Within HSE06 hybrid DFT, Sc$_2$ZnIn (Fm$\bar{3}$m) is found to have a volume of 20.7 Å3/atom.